transition-state theory on rev-vdW-DF2//r²SCAN+rVV10 (no better than guessing on published processes) predicts that the initial uptake of bis(ethylcyclopentadienyl)ruthenium after the inhibitor 3-hexyne (100 Pa; a full layer wherever it stays) on bare Ru(0001) versus amorphous TiO2 with 4.1 OH per nm² (precursor at 10 Pa) (remark: this method missed its lab check on sticking probabilities; first steps on ideal surfaces, not a film's selectivity; one patch of a glass that a learned potential made; this approach missed its lab check on selectivity; uptake on Ru(0001) is rough; uptake on TiO2 is rough) has a log10 uptake rate on Ru(0001) minus log10 uptake rate on TiO2 at 150 °C of -5.7, a log10 uptake rate on Ru(0001) minus log10 uptake rate on TiO2 at 250 °C of -5.5 and a log10 uptake rate on Ru(0001) minus log10 uptake rate on TiO2 at 350 °C of -5.0.